Simulation summary

| formula | case | method | remark | energy of mixing from SnS2 and SnSe2 as such sheets [meV/atom] |
|---|---|---|---|---|
| Sn₄SeS₇ | two-dimensional (2D) nanosheet | DFT-PBE | doubtful: it includes the strain energy of another functional's geometry | 2.682 |